{"formula": "Cs1 Ho1 K2 O8 P2", "sg": "P3̄m1, #164", "case": "Ba_Cs center, at the allowed chemical potentials that minimize its formation energy", "xc": "r2SCAN with HSE06 band edges", "formation energy with Fermi level in mid gap [eV]": 0.47}
{"formula": "Ti8Al", "sg": "I4/mmm", "case": "(110) surface, ending in 3 Ti over Ti2Al", "xc": "r²SCAN", "work function [eV]": 4.07}
{"formula": "strontium magnesium uranium oxide (Sr₂MgUO₆)", "sg": "P2₁/c, #14", "case": "Va_Mg center, at the allowed chemical potentials that minimize its formation energy", "xc": "r2SCAN with HSE06 band edges", "remark": "further charges may be stable", "formation energy with Fermi level at valence band top (charge +2) [eV]": 3.01, "formation energy with Fermi level at valence band top (charge +1) [eV]": 3.76, "formation energy with Fermi level at valence band top (charge 0) [eV]": 4.81, "formation energy with Fermi level at valence band top (charge -1) [eV]": 5.67, "formation energy with Fermi level at valence band top (charge -2) [eV]": 6.78}
{"formula": "C₉H₇BrCuN₃O₂", "sg": "P1̄, #2", "case": "(103) surface, 2 H termination above CuH", "xc": "r2SCAN+rVV10", "tensile surface stress averaged over directions [N/m]": 0.2}
{"formula": "Al2 Si1 Te1", "sg": "I4̄2d, #122", "case": "Siᵢ center, at the allowed chemical potentials that minimize its formation energy", "xc": "r2SCAN+rVV10 with HSE06 band edges", "formation energy with Fermi level in mid gap [eV]": 2.93}
{"formula": "ferroelectric orthorhombic HfO₂", "case": "Feᵢ center, at the allowed chemical potentials that minimize its formation energy", "xc": "r2SCAN with HSE06 band edges", "remark": "further charges may be stable", "formation energy with Fermi level in mid gap [eV]": 3.69}
{"formula": "CdTe", "sg": "F-43m", "case": "Ru migration by the interstitial mechanism, zinc-blende, charge 0, unpaired electrons: 2", "xc": "r²SCAN", "remark": "The search reached its limit of time before it had tried every likely hop, so a lower path is likelier than usual", "migration barrier (in all three dimensions) [eV]": 0.33}
{"formula": "Ca3Al3NbSi2O14", "sg": "P321", "case": "F on O's site, site 2d at 1/3 2/3 0.78", "xc": "r2SCAN with HSE06 band edges", "remark": "further charges may be stable", "unpaired electrons (charge +1)": 0.00, "unpaired electrons (charge 0)": 1}
{"formula": "Br6 Rb2 Sb1", "sg": "Fm3̄m, #225", "case": "(331) surface, 2 Br (out of RbBr₃) termination above RbBr (out of RbBr₃) and Sb", "xc": "r2SCAN+rVV10", "work function [eV]": 5.61}
{"formula": "AgBi3S5", "sg": "C2/m", "case": "(001) surface, ending in half a plane of Ag over S", "xc": "r²SCAN", "outer atoms move out from slab middle (Ag) [Å]": -0.92}
{"formula": "thortveitite (Sc2Si2O7)", "sg": "C2/m", "case": "N on O's site, site 4i at 0.39 0 0.72", "xc": "r2SCAN with HSE06 band edges", "remark": "further charges may be stable", "transition level above valence band (+3/+2) [eV]": 1.24, "transition level below conduction band (+3/+2) [eV]": 5.15, "transition level above valence band (+2/+1) [eV]": 1.35, "transition level below conduction band (+2/+1) [eV]": 5.04, "transition level above valence band (+1/0) [eV]": 1.54, "transition level below conduction band (+1/0) [eV]": 4.85}
{"formula": "HfZr5N6", "sg": "C2/m", "case": "(131) surface, ending in HfZr5N6 over HfZr5N6", "xc": "r²SCAN", "tensile surface stress averaged over directions [N/m]": 4.1}
{"formula": "In2 S1 Se2", "sg": "C2/m, #12", "case": "hole self-trapping", "xc": "r2SCAN+rVV10", "remark": "The perfect crystal gains by a distortion that a defect or a carrier set off in another calculation, so it is probably unstable at 0 K, and these numbers are for the undistorted form", "trapping energy [eV]": 0.01, "level above valence band [eV]": 1.01, "distortion energy [eV]": 1.00}
{"formula": "magnesium tungsten nitride (Mg₃WN₄)", "sg": "Pmn2₁, #31", "case": "Nᵢ center, at the allowed chemical potentials that minimize its formation energy", "xc": "r2SCAN with HSE06 band edges", "remark": "further charges may be stable", "formation energy with Fermi level at valence band top (charge -3) [eV]": 14.87}
{"formula": "zinc-blende ZnSe", "sg": "F-43m", "case": "Al on Zn's site next to a vacancy of Se", "xc": "HSE", "remark": "the host may rearrange around Al_Zn–v_Se(-1); shallow levels aren't counted", "lowest stable charge [e]": -1}
{"formula": "GaBr2", "sg": "Pnna", "case": "(100) surface, ending in Ga over half a plane of Br and 2 Br, from the bulk band edges", "xc": "HSE", "electron affinity [eV]": 2.82}